Task: estimate the LDA result for TaW$_{2}$Mo$_{2}$C$_{5}$ [P3m1] (remark: doubtful: it includes the strain energy of another functional's geometry).
Answer: enthalpy of formation -0.2 eV per atom

Task: estimate the SOGGA result for AgHg2Ga [R3m].
Answer: enthalpy of formation 0.0 eV per atom

Q: What does r²SCAN give for BeCd$_{3}$Te$_{3}$Se [R3m]?
A: The enthalpy of formation is -0.6 eV per atom.

Q: What does rev-vdW-DF2 give for Ag$_{2}$WTe$_{4}$ [I$\bar{4}$2m]?
A: The enthalpy of formation is 0.1 eV per atom.

Task: estimate the r²SCAN result for TiPtCu [P-6m2].
Answer: enthalpy of formation -0.5 eV per atom

Task: estimate the vdW-DF result for LuIr$_{4}$Au [F$\bar{4}$3m] (remark: doubtful: it includes the strain energy of another functional's geometry).
Answer: enthalpy of formation -0.3 eV per atom

Task: estimate the PET-OMAD-S (machine-learned potential) result for Ga$_{2}$AlSb$_{3}$ [Pmm2].
Answer: enthalpy of formation -0.1 eV per atom

Task: estimate the r²SCAN result for TaNb3V6Al2 [R3m].
Answer: enthalpy of formation -0.2 eV per atom

Task: estimate the rVV10 result for SnSb$_{4}$Se$_{7}$ [P$\bar{3}$m1].
Answer: enthalpy of formation -0.3 eV per atom

Q: What does r²SCAN give for SrSiN$_{2}$ [Cmce]?
A: The enthalpy of formation is -1.4 eV per atom.

Q: What does HSE give for Ba$_{2}$As [Fm$\bar{3}$m]?
A: The enthalpy of formation is -1.0 eV per atom.

Q: What does optB88-vdW give for LiScI4 [P2/m]?
A: The enthalpy of formation is -1.7 eV per atom.